Formula	Space group	Method	Remark	Magnetic moment [μB per atom]
double perovskite LiPr₂OsO₆	-	r²SCAN	4f moments left out	0.00
Ir₂HfIn	I4/mmm	r²SCAN	-	0.00
L21 Co₂ZnGe	-	r²SCAN	-	0.00
Cu₂CoO₄	C2/m	r²SCAN	-	0.43
TiRe₃	P6₃/mmc	r²SCAN	-	0.00
La₃NiAlS₇	P6₃	r²SCAN	-	0.00
Ta₃Ga₂N	P4₁32	r²SCAN	-	0.00
PbSnTe2	R-3m	rev-vdW-DF2	-	0.00
Sb₂SiTe₄	R-3m	r²SCAN+rVV10	-	0.00
NaBaP3O9·3H2O	P-1	r²SCAN0	-	0.00
MgNiGe₂O₆	R3	r²SCAN+U	-	0.00
Zr₉Re₄O₃	P6₃/mmc	r²SCAN	-	0.00
CoPtO₂ delafossite	-	r²SCAN+rVV10	-	0.00
monoclinic NaMnO₂	-	r²SCAN+U+rVV10	-	0.00
Bi₂Al₂Te₅	P-3m1	vdW-DF-cx	-	0.00
CsSrH₃	Pm-3m	r²SCAN	-	0.00